| Crystal | Space group | System | Functional | Remark | Result |
|---|---|---|---|---|---|
| tetragonal AgCu2I4 (silver copper iodide) | P-42m, tetragonal | biaxial ε∥ = +2.4%, (001) plane | HSE06 | - | atomic volume 34 A^3/atom |
| orthorhombic TiW2CN2 | Amm2, orthorhombic | - | PET-OMAD-S (machine-learned potential) | - | shear modulus (VRH average) 183.2 GPa; modulus of elasticity (Hill average) 461.6 GPa; Poisson's ratio (Hill) 0.259; aggregate compressional wave velocity VP 6.695 km/s; polycrystalline transverse sound velocity 3.816 km/s; elastic-constant Debye temperature TD 585.7 K |
| hexagonal Hf2CuC (hafnium copper carbide) | P63/mmc, hexagonal | - | PBEsol | without LO-TO splitting | ω_max(Γ) 554 cm^-1 |
| cubic intermetallic LaAu4In | F-43m, cubic | - | MACE-MPA-0 (machine-learned potential) | - | compression modulus 83 GPa |